DD-PBE0 on HSE06 geometries gives a vacancy of O in Si2N2O (space group Cmc21) (charge +1, spin 1/2, about Cs symmetry, nucleus: O with 2 Si at 1.62 to 1.63 Å, 3.62 Å from the atom with the most spin, mean of 2 alike) (remark: this charge is never the stable one) a ¹⁷O Fermi contact term of -3.20 MHz, an axial component of the ¹⁷O hyperfine tensor, (A∥ − A_iso)/2 of -0.34 MHz, a nuclear quadrupole coupling constant of ¹⁷O of -5.43 MHz and a ∫(ρ↑ − ρ↓) dV over the atom's Voronoi cell of 0.002 electrons.

RPBE//rev-vdW-DF2 gives the reaction CH3C* → CH2C* + H* on Al-terminated Al3Ta(110) a transition-state energy relative to the adsorbed reactant of 1.35 eV.

PBEsol ΔSCF on HSE06 geometries gives a Si atom (bonded to 3 O at 1.61 to 1.72 Å; 1.4 Å from the defect's centre; 6.5 Å into the amorphous SiO2 from the interface) at an O vacancy (charge 0; 5.9 Å into the amorphous SiO2 from the interface) in a stack of amorphous Al2O3 on amorphous SiO2 (remark: atoms' shifts narrowly missed their lab check; one small model of the interface; the frozen core made Si's shifts 12% too large in test molecules) a Si 2p BE shift (reference: mean peak position inside the amorphous SiO2, defect absent) of -0.45 eV, an initial-state component of the Si 2p binding-energy shift, referenced to the average peak position inside the pristine a-SiO2 of 0.30 eV and a Si 2p final-state shift, referenced to the mean peak position in the interior of the pristine amorphous SiO2 of -0.75 eV.

HSE06 on r2SCAN geometries gives an O atom (bonded to 1 In, 1 Ga and 1 Zn; 3.55 Å from the defect) at interstitial H (charge -1; as H on metal; nearest metals Zn at 1.6 Å, Zn at 1.8 Å, Ga at 3.0 Å, Zn at 3.4 Å and Zn at 3.4 Å) in a-InGaZnO4 (cooling rate 3 K/ps) (remark: such values missed their lab check; a learned potential made the glass; usually not the lowest form at this charge; includes a lasting rearrangement of the glass) a NQCC C_Q for ¹⁷O of 5.15 MHz.

LC-ωPBE-D3(BJ)/SMD//B3LYP-D4 predicts that the rupture of the Si–N bond of Si(NHSiH3)2F-NHSiH3 (a molecular model of silicon nitride) by the OH⁻ anion together with the N(CH3)4⁺ cation in water (3 further explicit waters, etchant at 1 mol/L, its parts already together, associative path) (remark: this method missed its lab check) has a Gibbs free energy of the reactant complex relative to the separated reactants at 25 °C of 21.8 kJ mol⁻¹, a relative Gibbs energy of TS1 (Si-O formation, 25 °C, separated reactants taken as zero) of 39.9 kJ mol⁻¹, a Gibbs energy change from the separated reactants to the first intermediate (adduct) at 25 °C of -16.4 kJ mol⁻¹, a ΔG(IM2) relative to isolated reactants (adduct, T = 25 °C) of 12.5 kJ mol⁻¹, a ΔG‡ for Si-N cleavage with H transfer via TS3 measured from the separated reactants at 25 °C of 19.6 kJ mol⁻¹ and a ΔGPC relative to isolated reactants (T = 25 °C) of -32.2 kJ mol⁻¹.

scalar-relativistic PBE0 predicts that an isolated pair of neutral Cl and Re atoms (lowest electronic state found, relative to the separate atoms) (remark: not checked against measurements; lacks spin-orbit coupling, which matters here) has a potential energy of interaction with the atoms 1.6 Å apart of 5.555 eV, a potential energy of interaction with the atoms 1.8 Å apart of -0.580 eV and a potential energy of interaction with the atoms 2 Å apart of -2.770 eV.

RPBE//rev-vdW-DF2 predicts that adsorbed NO on the (10-15) surface of ruthenium (1.35 nm² cell) has a mean adsorption energy per adsorbate at 0.7 per nm² (negative values mean binding) of -2.26 eV, a mean adsorption energy per adsorbate at 3.0 per nm² (negative values mean binding) of -2.33 eV, a mean adsorption energy per adsorbate at 4.4 per nm² (negative values mean binding) of -2.30 eV, a mean adsorption energy per adsorbate at 5.9 per nm² (negative values mean binding) of -2.35 eV, a mean adsorption energy per adsorbate at 7.4 per nm² (negative values mean binding) of -2.20 eV and a mean adsorption energy per adsorbate at 8.9 per nm² (negative values mean binding) of -2.14 eV.

LAK + defect scattering theory predicts that a Ni dopant on a Ru site in ruthenium monoaluminide (space group Pm-3m) (remark: not checked against measurements) has a residual resistivity increase per at.% of defects, dilute limit of 1.84 μΩ cm per at.%.

scalar-relativistic r2SCAN gives an isolated system of one neutral argon atom and one neutral tin atom (lowest electronic state found, classical scattering by the repulsive part of the potential, Sn striking Ar at rest, by laboratory energy) (remark: not checked against measurements) a Sn at 397 eV of 685 eV Å², a Sn at 1191 eV of 1200 eV Å², a Sn at 3972 eV of 2070 eV Å² and a Sn at 11915 eV of 3030 eV Å².

scalar-relativistic PBE0 predicts that an isolated system of one neutral boron atom and one neutral barium atom (lowest electronic state found, relative to the separate atoms) (remark: not checked against measurements) has a potential energy of interaction with the atoms 0.45 Å apart of 816.7 eV, a potential energy of interaction with the atoms 0.5 Å apart of 613.6 eV, a potential energy of interaction with the atoms 0.6 Å apart of 357.2 eV, a potential energy of interaction with the atoms 0.7 Å apart of 219.1 eV, a potential energy of interaction with the atoms 0.8 Å apart of 141.7 eV and a potential energy of interaction with the atoms 0.9 Å apart of 94.43 eV.

RPBE//r2SCAN+rVV10 predicts that the reaction Cl* + H* → HCl(g) (recombinative desorption) at neighbouring atoms of two dimers in one row (Si-Cl and Si-H) on otherwise clean Si(001) surface in its 2×1 reconstruction under −3.0% in-plane strain (2.22 nm² cell) (remark: not checked against measurements; a state with two lone dangling bonds may have a lower, spin-polarized form) has an energy of reaction to the separated products of 1.83 eV.

CCSD(T)//PBE0-D3(BJ) gives the gas-phase reaction GeH3Et → GeH2 + C2H6 (remark: the same calculation in ωB97M-V missed its lab check) a Δ‡H at 298 K (one step) of 239.3 kJ mol⁻¹.

r2SCAN+rVV10 gives Co(0001) with adsorbed O3 and no other surface species or termination layer (coverage 1.19 per nm², reacted: split into 3 × O (on Co), 2 O-O bonds opened) (remark: this method missed its lab check; other products may be lower) a reactive adsorption energy relative to the gas-phase molecule (negative = exothermic) of -10.23 eV.

LC-ωPBE-D3(BJ)/SMD//B3LYP-D4 predicts that the aqueous cleavage of the Si-H bond of Si(OSiH3)3-H (a cluster model of silicon's native oxide) by F⁻ (3 further explicit waters, etchant at 1 mol/L, associative path) (remark: this method missed its lab check) has a Gibbs free energy barrier at 25 °C (largest rise from the reactants or any preceding minimum) of 85.4 kJ mol⁻¹ and a common logarithm of the transition-state theory (TST) rate per bond per second in 1 molar etchant at 25 °C of -2.2.

GGA-PBEsol gives the band of the bend of OH bonded to Si (the higher in wavenumber of 2 such; 7 modes per cell) on α-quartz SiO2(0001) with 9.7 geminal silanols per nm² (1.4 nm² cell) (remark: such values missed their lab check in r2SCAN+rVV10) an intensity-weighted mean harmonic frequency of 1098 cm-1.

r2SCAN+rVV10 gives the reaction MoCl5 → MoCl4* + Cl* at a full inhibitor layer of aniline (bound by aniline → C6H6N* + ½ H2; 2.0 per nm²) on bare tungsten(110) (1.48 nm² cell) (remark: an unconfirmed saddle; other bonds change too) a reacting Mo···Cl separation at the transition state of 3.07 Å, a reacting Mo···W separation at the transition state of 2.87 Å and a reacting Cl···W separation at the transition state of 2.62 Å.

r²SCAN gives substitutional Ta on Si sites at the Σ11 (113)[1-10] symmetric tilt grain boundary of fluorite-type CoSi2 (substituting for Si 2.4 Å from the boundary plane, one solute atom per 0.94 nm²) (remark: not checked against measurements) a solute binding energy relative to a substitutional site in bulk CoSi2, negative if bound of -0.22 eV.

RPBE predicts that N at the Σ3 (112)[1-10] symmetric tilt grain boundary in bcc Mo (one solute atom per 0.73 nm²) (remark: the same calculation in r2SCAN missed its lab check) has a solute trapping energy at the most stable trap site relative to an interstitial site in bulk Mo, negative if trapped of -1.34 eV.

HSE predicts that a Ru interstitial in carbon (space group Fd-3m) has a shortest Ru–C separation, defect charge +2 of 1.77 Å, a shortest Ru–C separation, defect charge +1 of 1.75 Å, a shortest Ru–C separation, defect charge 0 of 1.79 Å and a shortest Ru–C separation, defect charge -1 of 1.78 Å.

PBE0-D3(BJ)//ωB97X-D3(BJ) gives the gas-phase dissociation pyrrolidine → C4H8N (SMILES [CH]1CCCN1) + H (remark: not checked against measurements) a dissociation energy at 0 K of 3.62 eV.

scalar-relativistic PBE0 gives an isolated system of one neutral fluorine atom and one neutral osmium atom (lowest electronic state found, relative to the separate atoms) (remark: not checked against measurements) a potential energy of interaction with the atoms 0.2 Å apart of 10632.6 eV, a potential energy of interaction with the atoms 0.25 Å apart of 6544.9 eV, a potential energy of interaction with the atoms 0.3 Å apart of 4216.9 eV, a potential energy of interaction with the atoms 0.35 Å apart of 2802.8 eV, a potential energy of interaction with the atoms 0.4 Å apart of 1935.5 eV and a potential energy of interaction with the atoms 0.45 Å apart of 1378.6 eV.

transition-state theory with Eckart tunneling on PBE0-D3(BJ)//ωB97X-D3(BJ) predicts that the bimolecular gas-phase addition step SiH2Cl2 + MoO2Cl2 → MoO(SiH2ClO)Cl3 (remark: not checked against measurements; may be far slower at low pressure) has a log10 k_HPL at 100 °C (k in cm³/molecule/s) of -25.0, a log10 k_HPL at 200 °C (k in cm³/molecule/s) of -23.0, a log10 k_HPL at 300 °C (k in cm³/molecule/s) of -21.6 and a log10 k_HPL at 400 °C (k in cm³/molecule/s) of -20.6.

PBE0-D3(BJ)//ωB97X-D3(BJ) predicts that the gas-phase dissociative ionization e⁻ + ReO(NMe2) → ReO⁺ + NMe2 + 2 e⁻ (remark: not checked against measurements; a ground state's spin is unsure) has a thermodynamic threshold (T = 0 K) of 12.28 eV.

HSE06 on r2SCAN geometries predicts that a Ga atom (neighbours O at 1.81, 1.88, 1.89 and 1.93 Å; nearest metal Ga at 3.01 Å; 4.31 Å from the defect) at an O vacancy (charge +1; the missing O was bonded to 3 Ga; nearest metals Ga at 1.7 Å, Ga at 1.9 Å, Ga at 2.5 Å, Ga at 3.0 Å and Ga at 3.5 Å) in amorphous Ga2O3 (remark: not checked against measurements; a learned potential made the glass; this method's Ga and In couplings were 30 to 70% too small in two measured radicals; the isotropic part lacks core polarization; this form is never the stable one in HSE06) has an isotropic average Tr(A)/3 of the ⁶⁹Ga hyperfine tensor of 60.6 MHz, a principal hyperfine parameter Aii(⁶⁹Ga), smallest by absolute value of 56.9 MHz, a ⁶⁹Ga HFC tensor principal value of intermediate magnitude of 57.4 MHz and a principal ⁶⁹Ga hyperfine coupling constant of largest magnitude of 67.3 MHz.